Calculations on Hf3O3N2 in Cmcm with derived from HSE06, and from the study of self-trapping (r²SCAN, with the carrier's self-interaction removed), with any spin-orbit correction yield a computed bandgap with any SOC correction, minus the depth of the hole polaron level of 3.85 eV.

With r²SCAN+U+rVV10, we obtain for the (10-13) face of Ni7GeO16 in P-3m1 (ISPIN = 1) (remark: may be polar) a surface energy γ of 1.45 J m-2.

With a fit to the RPA's screening (on r²SCAN's bands), we obtain for BiRhTe in P213 a screening wave vector of 1.31 Å⁻¹.

Calculations on the (100) face of LaInS3 in Pnma with DFT-r2SCAN yield a surface energy γ of 0.48 J m-2.